DFT results

According to r²SCAN, LaAgOSe [P4/nmm] has a calculated lowest direct bandgap of 1.67 eV.
According to r²SCAN, Sc$_{2}$CaO$_{4}$ [Fd$\bar{3}$m] has a calculated lowest direct bandgap of 4.55 eV.
According to r²SCAN, In$_{8}$PtO$_{8}$ [Fm$\bar{3}$m] has a calculated lowest direct bandgap of 1.17 eV and a bandgap calculated with spin–orbit coupling (SOC) of 1.07 eV.
At the r2SCAN+rVV10 level, AlNaTe$_{2}$ [I4/mcm] shows a calculated lowest direct bandgap of 1.73 eV and a bandgap calculated with spin–orbit coupling (SOC) of 1.65 eV.